CrCo₂PdN in P4/mmm, tetragonal, +2.4% uniaxial strain along [001] / PBEsol / density of states within about 0.2 eV of the Fermi level 1.180 states/eV per atom / spin polarisation near the Fermi level 7.06 % / largest spin moment on one atom 1.853 μB
Li₂RaGeSe₄ in I-42m, tetragonal, -1.6% uniaxial strain along [100] / PET-MAD-S 1.6 (machine-learned potential) / energy relative to the unstrained cell 0.736 meV/atom / uniaxial stress, positive in tension -0.559 GPa